(100) Cd2SeTe surface in P4/nmm, #129, 4.2 Å thick film | vdW-DF3-opt2 | electron affinity 4.43 eV